Calculated properties

1. a-SiO₂ slab with 4.1 surface OH per nm², reaction C4H12NSi* + H2 → C4H13NSi + H* at a full inhibitor layer of bis(dimethylamino)dimethylsilane (bound by SiMe2(NMe2)2 + H* → SiC4H12N* + C2H7N; 2.1 per nm²), 1.45 nm² cell, gas at 10 Pa: transition-state theory on HSE06-D3(BJ)//r2SCAN+rVV10 (remark: r2SCAN+rVV10 missed its lab check on layers' densities and losses; one patch of a glass that a learned potential made; the loss may only thin the layer; the slab has a lower form) base-10 logarithm of the per-site net rate in s⁻¹ at 150 °C, assuming no competing reactions -27.7, base-10 logarithm of the per-site net rate in s⁻¹ at 250 °C, assuming no competing reactions -21.9, base-10 logarithm of the per-site net rate in s⁻¹ at 350 °C, assuming no competing reactions -17.9, base-10 logarithm of the per-site net rate in s⁻¹ at 450 °C, assuming no competing reactions -15.0